Simulation summary

1. monoclinic SnF₂, neutral Sn vacancy (V_Sn) (3-fold site), 48-atom cell: PBEsol mean outward relaxation of the nearest neighbours around the defect 0.543 Å, largest displacement magnitude among host-lattice atoms 2.607 Å